DFT-r2SCAN gives brittle cleavage along a (111) sheet of Sn solutes occupying Cu lattice sites in Cu (Fm-3m, No. 225) (Γ_Sn = 6.03 nm⁻² (1 per 3 primitive 2D cells), cell charge q = 0, cleaved between atomic planes spaced by 2.06 Å) an unrelaxed E_sep (opening δ = 2.2 Å) of 1.769 J/m² and an energy per unit area to pull the two halves far apart without relaxation of 1.933 J/m².